Within HSE06, Al substituting for Si at the MoSi2(001)/Si(110) interface (incorporated dose: 1.59x10^14 at/cm2) (remark: the contact is strongly strained; an idealized interface; the same calculation in r2SCAN failed its lab check) is found to have a site energy w.r.t. the main interface site (substitutional, bulk-like Si) of 1.67 eV, a substitutional impurity energy in the second atomic plane of silicon, referenced to the principal interface site of 1.02 eV, an energy with respect to the main interfacial site when replacing silicon in the first atomic layer of MoSi2 of 0.00 eV and an E(Si site, bulk MoSi2) − E(main interface site) of 0.63 eV.

Within r²SCAN+rVV10, In2Se3-tet on CdI2 is found to have an interlayer binding energy of 10.27 meV Å⁻², a vertical distance between the layers of 3.719 Å and an interface dipole of 0.038 eV.

a CdSe/CdS1−xSex (x = 0.875) heterostructure, coherently strained to (110)-oriented InP was studied in HSE06 + spin-orbit coupling, where its conduction band offset ΔE_c (positive if lower in CdSe) equals 0.002 eV, its valence band offset ΔE_v (positive if lower in CdS0.125Se0.875) equals 0.080 eV, its computed bandgap of CdSe equals 1.296 eV and its computed bandgap of CdS0.125Se0.875 equals 1.378 eV.

ThOS (001) [P4/nmm] on PrOI (001) [P4/nmm] was studied in r²SCAN+rVV10, where its work per unit area to separate the interface into two free surfaces equals 0.53 J/m², its shortest interatomic distance across the interface equals 3.49 Å and its interface dipole equals 0.72 eV.

LaZn5 on a GaN (10-10) substrate was studied in r²SCAN with HSE06 band edges (remark: this method failed its lab check), where its electron barrier height equals 0.87 eV and its hole barrier height equals 2.28 eV.

a β-AlxIn1−xGaO3 (x = 0.75)/β-(AlxGa1−x)2O3 (x = 0.375) heterostructure, coherently strained to (001)-oriented β-Ga2O3 was studied in a dielectric-dependent hybrid + spin-orbit coupling (remark: this method failed a lab check: barrier for holes), where its valence band offset ΔE_v (positive if lower in β-Al0.75Ga1.25O3) equals 0.010 eV.

Within r²SCAN+rVV10, TaAs (001) [I41md] on RuIn3 (001) [P42/mnm] is found to have a shortest interatomic distance across the interface of 2.62 Å and an interface dipole of 0.37 eV.

Within r²SCAN+rVV10 with HSE06 band edges, P212121 BaGeO3(001) on I-42d CdSnAs2(110) is found to have a valence band offset ΔE_v (positive if lower in CdSnAs2) of -3.10 eV.